Simulation summary

[all-electron r²SCAN ΔSCF on r²SCAN+rVV10 geometries] gaseous arsenic trichloride (AsCl3), Cl atom (bonded to As; one of 3 alike), isolated molecule (remark: its lab check passed, but lacked some of these elements): Cl 2p3/2 core-level shift (CLS) from the line of Cl bound to H in gas-phase HCl = -1.32 eV
[r²SCAN ΔSCF on r²SCAN+rVV10 geometries] pristine (0001) facet of β-phase Si3N4, Cl atom (bonded to Si; Cl-Si 2.20 Å) of intact adsorbed Si2Cl6, coverage 0.67 per nm² (remark: not checked against measurements; the surface is metastable, as it has a lower form; partly dissociated, with a bond stretched by over 18%; at best metastable, as a reacted form is lower): Cl 2p3/2 core-level shift (CLS) from the line of Cl bound to Si in gas-phase Si2Cl6 = -2.81 eV, Cl 2p3/2 binding-energy shift excluding final-state relaxation, relative to Cl bound to Si in gaseous Si2Cl6 = -1.48 eV, final-state contribution to the Cl 2p3/2 core-level shift relative to Cl bonded to Si in gas-phase Si2Cl6 = -1.33 eV
[r²SCAN ΔSCF on r²SCAN+rVV10 geometries] non-crystalline SiO2 carrying 4.1 OH per nm² of surface, Cl atom (bonded to Mo; accepting 2 H bonds from O; one of 5 alike) of intact adsorbed MoCl5, coverage 0.69 per nm² (remark: not checked against measurements; one small patch, and a learned potential made the glass; the surface is metastable, as it has a lower form): Cl 2p3/2 core-level shift (CLS) from the line of Cl bound to H in gas-phase HCl = -2.49 eV, Cl 2p3/2 binding-energy shift excluding final-state relaxation, relative to Cl bound to H in gaseous HCl = 0.23 eV, final-state contribution to the Cl 2p3/2 core-level shift relative to Cl bonded to H in gas-phase HCl = -2.72 eV
[RPBE ΔSCF on r²SCAN+rVV10 geometries] clean NiAl(110), Cl atom (bonded to W) of intact adsorbed WOCl4, coverage 1.08 per nm² (remark: not checked against measurements; partly dissociated, with a bond stretched by over 18%; a charge-transfer final state, so the main line may lie higher): Cl 2p3/2 BE shift (after adding the work function of the surface without adsorbates, reference: Cl attached to W in WOCl4 vapor) = -3.38 eV
[r²SCAN ΔSCF on r²SCAN+rVV10 geometries] clean AlN(10-10), Cl atom (bonded to Ta) of intact adsorbed TaCl5, coverage 1.08 per nm² (remark: not checked against measurements; partly dissociated, with a bond stretched by over 18%; at best metastable, as a reacted form is lower): Cl 2p3/2 BE shift from the 5-atom average of Cl bonded to Ta in gas-phase TaCl5 = -2.76 eV, Cl 2p3/2 initial-state CLS relative to the Cl bonded to Ta in the free TaCl5 molecule, mean of 5 such atoms = -1.48 eV, final-state component of the Cl 2p3/2 core-level shift (CLS) vs. Cl bonded to Ta in gas-phase TaCl5, mean of 5 such atoms = -1.28 eV
[PBEsol ΔSCF on r²SCAN+rVV10 geometries] Mo(110), with half a layer of O in threefold hollows (2×1), Cl atom (bonded to W, and to 3 Mo of the surface) of intact adsorbed WCl5, coverage 0.89 per nm² (remark: not checked against measurements; partly dissociated, with a bond stretched by over 18%; at best metastable, as a reacted form is lower): Cl 2p3/2 BE shift (after adding the work function of the surface without adsorbates, reference: Cl attached to H in HCl vapor) = -3.00 eV
[r²SCAN ΔSCF on r²SCAN+rVV10 geometries] Ru(0001) (clean surface), Cl atom (in Cl4W; bonded to W) of reacted WCl6 (split into Cl4W (on Ru) and 2 × Cl (on Ru)), coverage 0.99 per nm² (remark: not checked against measurements; other products may be lower): Cl 2p3/2 BE shift (after adding the work function of the surface without adsorbates, reference: Cl attached to W in WCl6 vapor) = -2.55 eV, Cl 2p3/2 BE shift, initial-state part (adsorbate-free surface WF added, reference: Cl bonded to W in gas-phase WCl6) = -0.65 eV, electronic relaxation part of the work-function-corrected chlorine 2p3/2 XPS shift vs. Cl attached to W in WCl6 vapour (Φ of the adsorbate-free surface added) = -1.90 eV
[r²SCAN ΔSCF on r²SCAN+rVV10 geometries] bare Rh(111), Cl atom (in Cl2Si; bonded to Si, and to Rh of the surface) of reacted SiHCl3 (split into Cl2Si (on Rh), H (on Rh) and Cl (on Rh)), coverage 1.01 per nm² (remark: not checked against measurements; other products may be lower): Cl 2p3/2 BE shift (after adding the work function of the surface without adsorbates, reference: Cl attached to Si in SiHCl3 vapor) = -2.67 eV, Cl 2p3/2 BE shift, initial-state part (adsorbate-free surface WF added, reference: Cl bonded to Si in gas-phase SiHCl3) = 0.46 eV, electronic relaxation part of the work-function-corrected chlorine 2p3/2 XPS shift vs. Cl attached to Si in SiHCl3 vapour (Φ of the adsorbate-free surface added) = -3.13 eV